{"compound": "Ti6GaPb", "space_group": "P-6m2, no. 187", "system": "uniaxial [11-20] strain of +2%", "method": "r2SCAN meta-GGA", "remark": "doubtful", "mean density of states in a window of roughly ±0.2 eV centred on E_F [states/eV per atom]": 0.762}
{"compound": "WMoGe2Si2", "space_group": "Amm2, no. 38", "method": "DFT (PBE)", "remark": "doubtful", "mean density of states in a window of roughly ±0.2 eV centred on E_F [states/eV per atom]": 0.152}
{"compound": "W2As3", "space_group": "C2/m, no. 12", "system": "uniaxial [100] strain of -0.8%", "method": "r2SCAN+rVV10", "mean density of states in a window of roughly ±0.2 eV centred on E_F [states/eV per atom]": 0.339}
{"compound": "MnCoAgSn", "space_group": "F-43m, no. 216", "system": "uniaxial [111] strain of -0.8%", "method": "DFT-LDA", "mean density of states in a window of roughly ±0.2 eV centred on E_F [states/eV per atom]": 0.808, "Fermi velocity averaged over the Fermi surface [10⁵ m/s]": 3.486, "spin polarisation in the vicinity of the Fermi level [%]": -29.45, "max. atomic spin moment m_s [Bohr magnetons]": 3.256, "strain-induced change in total energy [meV per atom]": 0.445, "uniaxial stress (+ tensile, − compressive) [GPa]": -1.173}
{"compound": "Co2Ag2In3Al3", "space_group": "Pm", "method": "DFT (PBEsol)", "remark": "doubtful", "mean density of states in a window of roughly ±0.2 eV centred on E_F [states/eV per atom]": 0.332}
{"compound": "AlPt", "space_group": "P213", "system": "on the lattice of MgPt", "method": "DFT (PBE)", "mean density of states in a window of roughly ±0.2 eV centred on E_F [states/eV per atom]": 0.203}
{"compound": "trigonal BaSi2", "system": "-4.5% biaxial strain in (0001), no Poisson relaxation", "method": "DFT (PBE)", "mean density of states in a window of roughly ±0.2 eV centred on E_F [states/eV per atom]": 0.314, "Fermi velocity averaged over the Fermi surface [10⁵ m/s]": 5.690, "strain-induced change in total energy [meV per atom]": 53.55, "average in-plane stress (σ_xx + σ_yy)/2 (tensile > 0) [GPa]": -8.273}
{"compound": "WCu", "space_group": "R-3m, no. 166", "system": "with the lattice vectors of TiCu", "method": "DFT (PBEsol)", "mean density of states in a window of roughly ±0.2 eV centred on E_F [states/eV per atom]": 0.596, "Fermi velocity averaged over the Fermi surface [10⁵ m/s]": 5.825}